[r2SCAN] tetragonal (P42/nmc) phase of HfO2 doped with Y on 6.25% of cation sites, with 1.56% of the O sites vacant for charge compensation, epitaxially strained to the (001) plane of the polar phase at 0% biaxial strain, in its own lowest-energy orientation, single Hf30Y2O63 SQS (remark: not checked against measurements; the tetragonal cell is distorted, and is tetragonal only on average): mean optical permittivity = 4.63
[LDA] monoclinic Hf0.25Zr0.75O2, space group P21/c, zero pressure, one Zr24Hf8O64 SQS (remark: not checked against measurements): mean optical permittivity = 5.22
[PBEsol] monoclinic (P21/c) HfO2 with Dy on 18.8% of the cation sites and compensating vacancies on 4.69% of the O sites, stress-free, one quasi-random Hf26Dy6O61 cell (remark: not checked against measurements): mean optical permittivity = 4.76
[LDA] polar orthorhombic (Pca21) ZrO2 with Mg on 3.12% of the cation sites and Ta on 6.25% of the cation sites, stress-free, one quasi-random Zr29Ta2MgO64 cell (remark: not checked against measurements): mean optical permittivity = 5.50